Calculated properties

formula, symmetry, method, remark, mixing energy relative to K4SiCN4 and Na4SiCN4 in the C2/m structure [meV atom⁻¹]
KNa3SiCN4, Cm, DFT-PBEsol, doubtful: the cell and its end members may not have kept one structure, 19.00